Th2Pb (space group No. 140) (wavelength: 633, thickness: 10) was studied in r2SCAN, for the best-conducting or the mean polarisation, where its energy of the lowest-lying plasmon mode for the most conducting or the mean polarization equals 12.75 eV. MgPt2Al2 (space group No. 164) (wavelength: 633, thickness: 10) was studied in PBE, for the best-conducting or the mean polarisation, where its energy of the lowest-lying plasmon mode for the most conducting or the mean polarization equals 15.91 eV. BaPd2Al2 (space group I4/mmm) was studied in r2SCAN, for the best-conducting or the mean polarisation, where its energy of the lowest-lying plasmon mode for the most conducting or the mean polarization equals 10.42 eV. Within r2SCAN+rVV10, for the best-conducting or the mean polarisation, Y8B9F8 (space group No. 38) is found to have an energy of the lowest-lying plasmon mode for the most conducting or the mean polarization of 2.02 eV. Within PBEsol, for the best-conducting or the mean polarisation, post-perovskite CaRhO3 (wavelength: 633, thickness: 10) is found to have an energy of the lowest-lying plasmon mode for the most conducting or the mean polarization of 6.34 eV. Th2Al2C3 (space group No. 12) (wavelength: 633, thickness: 10) was studied in r2SCAN, for the best-conducting or the mean polarisation, where its energy of the lowest-lying plasmon mode for the most conducting or the mean polarization equals 16.55 eV. MgPtSi (space group No. 62) was studied in r2SCAN+rVV10, for the best-conducting or the mean polarisation, where its energy of the lowest-lying plasmon mode for the most conducting or the mean polarization equals 18.63 eV. Within r2SCAN+rVV10, for the best-conducting or the mean polarisation, Ca5Au4Te3 (space group No. 164) is found to have an energy of the lowest-lying plasmon mode for the most conducting or the mean polarization of 1.24 eV.